Calculated properties

crystal	space group	functional	result
As3Pd	Im-3	DFT-r2SCAN	density 6.69 g/cm³; energy above competing phases 48 meV/atom; cohesive energy 3.38 eV/atom; states at Fermi level 0.56 per eV per atom
MgAlTi6N8	Fm-3m	DFT-PBEsol	density 5.06 g/cm³; energy above competing phases 47 meV/atom; states at Fermi level 0.27 per eV per atom